Calculations on rhombohedral GaBAs2 (11-20) (No. 160) (7.5 Å film) with HSE06@PBE yield a conduction band minimum below the vacuum level of 4.01 eV.